Calculated properties

DFT (PBEsol) predicts that P₂Sr (P2₁/m) has a volume per atom of 22.1 Å^3/atom. CHGNet 0.3.0 (machine-learned potential) predicts that CrB-type ScSi (under 8 GPa) (remark: doubtful: it relaxed to a cell whose proportions differ from the given one's by over 8%) has a volume per atom of 16.5 Å^3/atom.